Computed values

a-Ga-Zn-O (cation ratio Ga:Zn = 1:1), Ga atom (bonded to 4 O; 3.99 Å from the defect) at an O vacancy holding one H (charge -1; as H on metal; the missing O was bonded to 2 Ga and 2 Zn; nearest metals Ga at 1.1 Å, Ga at 1.7 Å, Zn at 2.3 Å, Zn at 2.4 Å and Zn at 3.5 Å)
functional: DFT-r2SCAN
remark: not checked against measurements; a learned potential made the glass; metals trap two of the electrons; without the cell's charged background, about 0.2 eV higher per unit of positive charge; with the core hole its sign may differ
Ga 1s XPS binding energy shift (initial-state approximation) referenced to the mean of all Ga sites in the defect-free film: -0.16 eV
initial-state Ga 1s core-level binding energy shift relative to the same atom in the defect-free structure: -0.15 eV

In-Ga-Zn oxide (amorphous, 1:4:1 metal atomic ratio), Ga atom (bonded to 4 O; 3.60 Å from the defect) at interstitial H (charge +1; as a hydroxyl; nearest metals Ga at 2.3 Å, In at 2.5 Å, In at 2.5 Å, Ga at 2.6 Å and Ga at 2.8 Å)
functional: DFT-r2SCAN
remark: not checked against measurements; a learned potential made the glass; without the cell's charged background, about 0.2 eV higher per unit of positive charge; with the core hole its sign may differ
Ga 1s XPS binding energy shift (initial-state approximation) referenced to the mean of all Ga sites in the defect-free film: -0.08 eV
initial-state Ga 1s core-level binding energy shift relative to the same atom in the defect-free structure: 0.04 eV

amorphous In-Ga oxide (In:Ga = 1:2), Ga atom (bonded to 5 O and 1 H; to 5 O without the defect; 1.87 Å from the defect) at interstitial H (charge -1; as H on metal; nearest metals Ga at 1.7 Å, Ga at 1.9 Å, In at 3.3 Å, Ga at 3.4 Å and Ga at 3.4 Å)
functional: DFT-r2SCAN
remark: not checked against measurements; a learned potential made the glass; usually not the lowest form at this charge; without the cell's charged background, about 0.2 eV higher per unit of positive charge; with the core hole its sign may differ
Ga 1s XPS binding energy shift (initial-state approximation) referenced to the mean of all Ga sites in the defect-free film: -0.44 eV
initial-state Ga 1s core-level binding energy shift relative to the same atom in the defect-free structure: -0.18 eV

a-Ga-Zn-O (cation ratio Ga:Zn = 5:1), Ga atom (bonded to 5 O; 3.39 Å from the defect) at an O vacancy with one H 2.1 Å away (charge -1; as H on metal; the missing O was bonded to 3 Ga; the metals nearest to the vacant site are Ga at 1.5 Å, Ga at 1.6 Å, Ga at 2.1 Å, Ga at 3.2 Å and Zn at 3.3 Å)
functional: DFT-r2SCAN
remark: not checked against measurements; a learned potential made the glass; metals trap two of the electrons; without the cell's charged background, about 0.2 eV higher per unit of positive charge; with the core hole its sign may differ
Ga 1s XPS binding energy shift (initial-state approximation) referenced to the mean of all Ga sites in the defect-free film: -0.20 eV
initial-state Ga 1s core-level binding energy shift relative to the same atom in the defect-free structure: -0.07 eV

In-Ga-Zn oxide (amorphous, 2:3:1 metal atomic ratio), Ga atom (neighbours O at 1.80, 1.81, 1.82 and 1.91 Å; nearest metal Ga at 2.81 Å; 2.28 Å from the defect) at an O vacancy (charge +2; the missing O was bonded to 1 In and 2 Ga; nearest metals Ga at 2.3 Å, Ga at 2.4 Å, In at 2.6 Å, Zn at 2.8 Å and Ga at 3.1 Å)
functional: DFT-r2SCAN
remark: not checked against measurements; a learned potential made the glass; includes a lasting rearrangement of the glass; without the cell's charged background, about 0.2 eV higher per unit of positive charge; with the core hole its sign may differ
Ga 1s XPS binding energy shift (initial-state approximation) referenced to the mean of all Ga sites in the defect-free film: -0.05 eV
initial-state Ga 1s core-level binding energy shift relative to the same atom in the defect-free structure: 0.47 eV

amorphous Ga₂O₃ (a-Ga₂O₃), Ga atom (neighbours O at 1.82, 1.97, 2.06 and 2.09 Å; H at 1.57 Å; nearest metal Ga at 3.12 Å; 1.57 Å from the defect) at an O vacancy holding one H (charge -1; as H on metal; the missing O was bonded to 3 Ga; nearest metals Ga at 1.4 Å, Ga at 1.7 Å, Ga at 2.1 Å, Ga at 3.1 Å and Ga at 3.5 Å)
functional: DFT-r2SCAN
remark: not checked against measurements; a learned potential made the glass; metals trap two of the electrons; without the cell's charged background, about 0.2 eV higher per unit of positive charge; with the core hole its sign may differ
Ga 1s XPS binding energy shift (initial-state approximation) referenced to the mean of all Ga sites in the defect-free film: -0.41 eV
initial-state Ga 1s core-level binding energy shift relative to the same atom in the defect-free structure: -0.13 eV

a-Ga-Zn-O (cation ratio Ga:Zn = 2:1), Ga atom (bonded to 5 O; 3.86 Å from the defect) at interstitial H (charge -1; as H on metal; nearest metals Ga at 1.6 Å, Zn at 2.5 Å, Zn at 3.0 Å, Zn at 3.1 Å and Zn at 3.2 Å)
functional: DFT-r2SCAN
remark: not checked against measurements; a learned potential made the glass; usually not the lowest form at this charge; without the cell's charged background, about 0.2 eV higher per unit of positive charge; with the core hole its sign may differ
Ga 1s XPS binding energy shift (initial-state approximation) referenced to the mean of all Ga sites in the defect-free film: 0.11 eV
initial-state Ga 1s core-level binding energy shift relative to the same atom in the defect-free structure: -0.35 eV

amorphous In-Ga-Zn oxide (In:Ga:Zn = 5:1:3), Ga atom (bonded to 5 O; 2.37 Å from the defect) at interstitial H (charge -1; as H on metal; nearest metals Zn at 1.7 Å, Zn at 1.9 Å, In at 2.3 Å, Ga at 2.4 Å and Zn at 3.1 Å)
functional: DFT-r2SCAN
remark: not checked against measurements; a learned potential made the glass; usually not the lowest form at this charge; without the cell's charged background, about 0.2 eV higher per unit of positive charge; with the core hole its sign may differ
Ga 1s XPS binding energy shift (initial-state approximation) referenced to the mean of all Ga sites in the defect-free film: -0.27 eV
initial-state Ga 1s core-level binding energy shift relative to the same atom in the defect-free structure: 0.00 eV